DFT results

[DD-PBE0 on HSE06 geometries] 3C-SiC in F-43m, cubic, complex of a C-site vacancy and substitutional P on the Si site (V_C–P_Si), 3C polytype, charge +2, spin 1/2, about C3v symmetry, nucleus: C with 4 Si at 1.88 to 1.89 Å, 4.68 Å from the atom with the most spin, mean of 3 alike: isotropic ¹³C hyperfine coupling a = 4.87 MHz, axial ¹³C hyperfine coupling b (A∥ = a + 2b) = 1.44 MHz, net spin on the atom (in its Voronoi cell) = 0.013 electrons
[DD-PBE0 on HSE06 geometries] C in Fd-3m, cubic, substitutional Se (Se_C), charge -1, spin 1/2, about Cs symmetry, nucleus: C with 3 C at 1.51 to 1.52 Å and 1 Se at 1.87 Å, 1.87 Å from the atom with the most spin, the lower in isotropic coupling's size of 2 such (remark: this charge is never the stable one; probably depends on the cell's size): isotropic ¹³C hyperfine coupling a = 126 MHz, axial ¹³C hyperfine coupling b (A∥ = a + 2b) = 6.83 MHz, net spin on the atom (in its Voronoi cell) = 0.075 electrons